Simulation summary

formula, symmetry, functional, remark, ΔE_mix vs. Pm Sn3GeSi2N8 and Pm Zr3GeSi2N8 [meV per atom]
Zr2SnGeSi2N8, "Pm, No. 6", DFT (PBE), doubtful: the cell and its end members may not have kept one structure, -2.251
ZrSn2GeSi2N8, Pm, DFT (PBE), doubtful: the cell and its end members may not have kept one structure, 11.23